{"formula": "VₓAl₁₋ₓB₂ (x = 0.25)", "sg": "P6/mmm, no. 191", "case": "configurationally random alloy", "xc": "DFT (r2SCAN)", "formation energy [eV per atom]": -0.2}
{"formula": "SrWₓMo₁₋ₓO₄ (x = 0.25)", "sg": "I4₁/a, no. 88", "case": "configurationally random alloy", "xc": "DFT (r2SCAN)", "formation energy [eV per atom]": -2.8}
{"formula": "BeTe₁₋ₓSₓ (x = 0.077)", "sg": "F4̄3m, no. 216", "case": "configurationally random alloy", "xc": "DFT (r2SCAN)", "formation energy [eV per atom]": -0.5}
{"formula": "Sn₂TeS₃", "sg": "C2/m, no. 12", "xc": "r2SCAN+rVV10", "formation energy [eV per atom]": -0.4}
{"formula": "CaₓSr₁₋ₓNi₄O₈ (x = 0.7)", "sg": "R3̄m, no. 166", "case": "configurationally random alloy", "xc": "r2SCAN+U", "formation energy [eV per atom]": -1.3}
{"formula": "TiₓZr₁₋ₓS₂ (x = 0.256)", "sg": "P3̄m1, no. 164", "case": "configurationally random alloy", "xc": "r2SCAN+rVV10", "formation energy [eV per atom]": -1.7}
{"formula": "MoₓW₁₋ₓO₃ (x = 0.875)", "sg": "P2₁/c, no. 14", "case": "configurationally random alloy", "xc": "DFT (r2SCAN)", "formation energy [eV per atom]": -2.1}
{"formula": "HgₓRu₁₋ₓS (x = 0.933)", "sg": "F4̄3m, no. 216", "case": "configurationally random alloy", "xc": "r2SCAN+rVV10", "formation energy [eV per atom]": -0.2}
{"formula": "filled skutterudite LaFe₄P₁₂", "xc": "DFT (r2SCAN)", "formation energy [eV per atom]": -0.6}
{"formula": "Y₆PdTe₂", "sg": "Pnma, no. 62", "xc": "r2SCAN+rVV10", "formation energy [eV per atom]": -0.9}
{"formula": "CrSb₂S₆", "sg": "C2/m, no. 12", "xc": "r2SCAN+rVV10", "formation energy [eV per atom]": -0.4}
{"formula": "Co1.5Ni0.5MnGa", "sg": "Fm-3m", "case": "random alloy", "xc": "DFT (r2SCAN)", "formation energy [eV per atom]": -0.3}